DFT results

compound & symmetry & system & functional & remark & result \\
\hline
monoclinic Ru2FeNi & #12 & (001) in-plane biaxial strain of +2.4%, no out-of-plane cell relaxation & DFT-PBE & - & magnetic moment 0.58 μ_B/atom \\
cubic K2VNbO6 & #225 & - & vdW-DF & doubtful & electron effective mass 0.39 m_e \\
TiNbRh4Al2 & Pmm2 & on the lattice of TiNbCo4Al2 & r²SCAN+rVV10 & - & electronic density of states near the Fermi level (within about 0.2 eV) 0.572 states/eV per atom \\
HfTiSi4 & F222 & - & DFT-PBE & - & ΔEf -0.51 eV per atom \\